Calculated properties

r²SCAN gives an O atom (bonded to 1 In, 1 Ga and 2 Zn; 2.98 Å from the defect) at an O vacancy holding one H (charge -1; as H on metal; the missing O was bonded to 1 In, 2 Ga and 1 Zn; nearest metals Zn at 1.8 Å, Ga at 2.2 Å, Ga at 2.4 Å, In at 2.5 Å and Ga at 2.9 Å) in non-crystalline InGaZnO4 (remark: such values missed their lab check; a learned potential made the glass; it may ionize in a larger cell; metals trap two of the electrons, and in HSE06 such forms are almost never as stable as charge +1; includes a lasting rearrangement of the glass) a ¹⁷O quadrupole coupling constant (C_Q) of 1.51 MHz and a quadrupole asymmetry parameter η of 0.88.